orthorhombic perovskite lanthanum indate / derived from the RPA on formation and cohesion (on r²SCAN's orbitals) / RPA formation energy per O atom: -4.63 eV
Cd2TiO4 (Fd-3m) / derived from the RPA on formation and cohesion (on r²SCAN's orbitals) / RPA formation energy per O atom: -3.61 eV
Mg7Hf(BO3)6 (R-3) / derived from the RPA on formation and cohesion (on r²SCAN's orbitals) / RPA formation energy per O atom: -5.26 eV
ilmenite-type LiNbO3 (R-3) / derived from the RPA on formation and cohesion (on r²SCAN's orbitals) / RPA formation energy per O atom: -4.46 eV
Ba2Nb5O9 (P4/mmm) / derived from the RPA on formation and cohesion (on r²SCAN's orbitals) / RPA formation energy per O atom: -4.91 eV
rock-salt BaO (Fm-3m) / derived from the RPA on formation and cohesion (on r²SCAN's orbitals) / RPA formation energy per O atom: -5.61 eV
NaReO4 (I41/a) / derived from the RPA on formation and cohesion (on r²SCAN's orbitals) / RPA formation energy per O atom: -2.82 eV
Ba3Ga3NbSi2O14 (BNGS) (P321) / derived from the RPA on formation and cohesion (on r²SCAN's orbitals) / RPA formation energy per O atom: -4.76 eV
Pb3Ga3TaSi2O14 (P321) / derived from the RPA on formation and cohesion (on r²SCAN's orbitals) / RPA formation energy per O atom: -3.82 eV
Al2GeO5 (Cmcm) / derived from the RPA on formation and cohesion (on r²SCAN's orbitals) / RPA formation energy per O atom: -4.46 eV
ilmenite-type ZnSiO3 (R-3) / derived from the RPA on formation and cohesion (on r²SCAN's orbitals) / RPA formation energy per O atom: -4.10 eV
SrB2O4 (strontium metaborate) (Pbcn) / derived from the RPA on formation and cohesion (on r²SCAN's orbitals) / RPA formation energy per O atom: -5.17 eV